compound	case	theory	remark	log10 of the net rate per site in s⁻¹, ignoring competing reactions (150 °C)	log10 of the net rate per site in s⁻¹, ignoring competing reactions (250 °C)	log10 of the net rate per site in s⁻¹, ignoring competing reactions (350 °C)	log10 of the net rate per site in s⁻¹, ignoring competing reactions (450 °C)
bare Ru(10-10)	reaction RuO4 → RuO3* + O*, 0.92 nm² cell, gas at 10 Pa	transition-state theory on r2SCAN+rVV10	this method missed its lab check on sticking probabilities; a bond of the adsorbed molecule is much longer than in the gas; a higher saddle may lie on the way; other bonds change too; r2SCAN+rVV10's magnetism here may be an artefact; the product can fall back, so it assumes a further step that takes 1 s	-2.9	-2.3	-1.9	-1.6